Computed values

When tetragonal Be1 Mg1 Te2 in I-42d, No. 122 is calculated with the study of doping limits (r²SCAN+rVV10, against HSE06's band edges), the n-type Fermi-level limit below E<sub>C</sub> is 0.58 eV, the E<sub>F</sub> − E<sub>V</sub> at the p-type doping limit is -0.30 eV and the larger of the doping-limit offsets E<sub>C</sub> − E<sub>lim</sub>(n) and E<sub>lim</sub>(p) − E<sub>V</sub> is 0.58 eV.